[r²SCAN+rVV10] BaSb2O4 (C2/m), at 300 K: median speed of the phonons responsible for heat conduction along the easiest heat-flow direction = 1.9 km s⁻¹, median lifetime of phonons carrying heat along the best-conducting direction = 5.8 ps
[DFT-r2SCAN] K2PtS2 (Immm), at 600 K: median speed of the phonons responsible for heat conduction along the easiest heat-flow direction = 2.3 km s⁻¹, median lifetime of phonons carrying heat along the best-conducting direction = 2.5 ps